DFT results

r2SCAN run on trigonal In2Ga4As5Sb (P3m1), neutral V_In center (next to 4 As), 36-site supercell (remark: doubtful: the moment doesn't fit the electron count, so bands are partly filled on this k-mesh) finished: total spin moment ms of the cell = 0.779 μB, maximum local spin moment = 0.230 μB
SevenNet-0+D3(BJ) (machine-learned potential) run on cubic GdPtBi (F-43m) finished: mean atomic volume = 25 Å^3/atom
PBE run on orthorhombic Cs2ZrPAs(010) (Immm), 8.0 Å slab finished: mean nearest-neighbour distance = 2.961 Å, distance between the top and bottom atomic planes of the slab = 6.079 Å, shortest interatomic distance = 2.524 Å
SevenNet-0 (machine-learned potential) run on epsilon-TaN(10-11) (P-62m), 4.9 Å slab finished: surface energy = 1.4 J/m2
RPBE run on GeSiO4 (C2221), (110) surface, 15.2 Å film finished: calculated min. direct gap = 4.269 eV
LAK run on β-HgS, Te_S center, 1 out of 16 (remark: doubtful: it includes the strain energy of another functional's geometry) finished: ΔE_sub = 0.3 eV
PBE run on hexagonal LaYCl6 (P-6) finished: calculated band-gap energy = 3.8 eV
PBE run on tetragonal TiWAl4 (I-4m2), Hf_Ti center, 1 out of 4 finished: D(E) averaged from about 0.4 eV below to about 0.4 eV above EF = 0.592 states/eV per atom
PBEsol run on orthorhombic WCTe (Cmc21), two-dimensional (2D) nanosheet, 1L nanosheet finished: D(E) averaged from about 0.2 eV below to about 0.2 eV above EF = 0.447 states/eV per atom
r2SCAN run on WGeSi (Cmcm), (010) surface, 8.1 Å film finished: D(E) averaged from about 0.2 eV below to about 0.2 eV above EF = 0.542 states/eV per atom
PBEsol run on ScInN2 (R-3m), under +1.2% of biaxial strain in the (0001) plane ({111} on the underlying cubic axes) finished: calculated largest gap near EF = 1.879 eV, calculated HOMO-LUMO gap = 1.879 eV
HSE06 run on CdZn2Se3 (P3m1) finished: calculated largest gap near EF = 1.837 eV, calculated HOMO-LUMO gap = 1.837 eV
HSE06@PBE run on orthorhombic HfTeO5 (Pnma) finished: calculated band-gap energy = 3.2 eV
PBEsol run on trigonal ordered Cd0.5Zn0.5O(11-20) (P3m1), 8.4 Å slab finished: valence band maximum below the vacuum level = 5.8 eV
r2SCAN run on zincblende ScN (F-43m), neutral V_Sc center, 32-site supercell finished: mean outward relaxation of the nearest neighbours around the defect = 0.326 Å, maximum host-atom displacement = 0.326 Å
r2SCAN+rVV10 run on rhombohedral PtCoO2(11-20) (R-3m), 7.0 Å slab finished: D(E) averaged from about 0.2 eV below to about 0.2 eV above EF = 0.393 states/eV per atom